Computed values

decomposition of surface-bound BH3 to surface-bound BH2 and H on Rh(111) with 23.8 coadsorbed B atoms per nm², surface cell area 1.01 nm²; harmonic transition-state theory on optB88-vdW//rev-vdW-DF2 (remark: the same calculation in rev-vdW-DF2 missed its lab check on clean surfaces' barriers; the layer has a lower arrangement that the search missed; the surface itself rearranges; counts from the reactant's rearranged layer; the top may be too high, as its layer is in a higher form than the reactant's); log10 of the reaction probability per collision from the gas (300 °C) 0.0
reaction Ru(EtCp)(dmpd)* → Ru(EtCp)* + dmpd* on Ru(0001) precovered with 1.3 dmpd per nm², 1.59 nm² cell, dmpd: 2,4-dimethylpentadienyl; harmonic transition-state theory on optB88-vdW//rev-vdW-DF2 (remark: the same calculation in rev-vdW-DF2 missed its lab check on clean surfaces' barriers; any barrier to entering the layer is left out; only an estimate, as no saddle converged; may be too fast, as any rise to the separated fragments isn't counted); log10 of the reaction probability per collision from the gas (300 °C, if the layer doesn't block it) -3.1
reaction MoH2Cp2* → MoH2(Cp)* + (Cp)* on Mo(110) precovered with 11.4 O per nm², surface cell area 1.75 nm²; harmonic transition-state theory on RPBE//rev-vdW-DF2 (remark: the layer has a lower arrangement that the search missed; the barrier may be far too high, as the path may not begin at the reactant's lowest pose; may be too fast, as any rise to the separated fragments isn't counted); log10 of the reaction probability per collision from the gas (300 °C, if the layer doesn't block it) -29.7